Computed values

compound; space group; case; functional; remark; relaxed work of separation (both faces together) [J/m²]
Mo; Im-3m; cleavage through a sheet of Pb on Mo sites in the (100) plane, 2.52 Pb per nm² or 1 per 4 primitive cells of the plane, neutral cell, cut between atomic planes 1.58 Å apart; RPBE on rescaled r2SCAN geometries; "not checked against measurements; may be of another magnetic state"; 4.29